Simulation summary

Compound, System, Theory, Remark, Length of the newly formed Cl-Sn bond in the product [Å]
SnF₄(001) facet, "ligand transfer F* + BCl3 → Cl* + BFCl2, which hands Cl to a top Sn atom (originally bonded to 6 F; already with 2 Cl in place of as many F), 1.65 nm² cell", r²SCAN+rVV10, the product has a lower form, 2.31